Within HSE06 hybrid DFT, Cs₂Mo₃Re₃Sb₃Se₃ (P6̄, #174) is found to have a calculated energy band gap of 0.8 eV. Sr2ThO4 (Pbam) was studied in r2SCAN meta-GGA, where its volumetric mass density equals 6.56 g/cm³, its E_hull (compound itself excluded from the hull) equals 28 meV/atom and its cohesive energy equals 6.46 eV atom⁻¹. Within r²SCAN+rVV10, Ag₂MnCrSe₄ (R3m, #160) is found to have a ΔEf of -0.5 eV atom⁻¹. Within r2SCAN meta-GGA, Ag₇Au₈As (I4/mmm, #139) is found to have a total magnetic moment per atom of 0.0 μB per atom. KAgAl₃ (I4mm, #107) was studied in r2SCAN meta-GGA, where its volumetric mass density equals 3.38 g/cm³, its cohesive energy equals 2.85 eV atom⁻¹ and its total DOS at the Fermi energy equals 0.422 per eV per atom. Within r²SCAN+rVV10, MnP-type PtSi is found to have an incompressibility of 196 GPa. Within DD-r²SCANH with spin-orbit coupling, IrSiTe (Fdd2) is found to have a calculated energy band gap of 1.1 eV. Th₅Bi₃(101̄1) surface (P6₃/mcm, #193) was studied in r²SCAN+rVV10, where its surface energy γ equals 1.1 J m-2. PbSi₁₇O₃₆ (I4̄, #82) was studied in r2SCAN meta-GGA, where its ΔEf equals -2.9 eV atom⁻¹. Within r²SCAN+rVV10, AgReTe₄ (P2₁/c, #14) is found to have a modulus of rigidity of 42 GPa and a tensile modulus of 108 GPa. Within r2SCAN meta-GGA, ScZr₂Co₄Ge₂Si₂ (Immm, #71) is found to have a volumetric mass density of 6.91 g/cm³, an E_hull (compound itself excluded from the hull) of 11 meV/atom, a cohesive energy of 5.38 eV atom⁻¹ and a total DOS at the Fermi energy of 0.57 per eV per atom. Within r2SCAN meta-GGA, TiVMoN₃ (P6̄2c, #190) is found to have a modulus of rigidity of 263 GPa and a tensile modulus of 628 GPa.